[r²SCAN] LaZnSi (No. 119): shortest Si–Si bond length = 2.38 Å, shortest Zn–Zn bond length = 2.47 Å, first-neighbor distance r(La–Zn) = 3.23 Å, first-neighbor distance r(La–Si) = 3.26 Å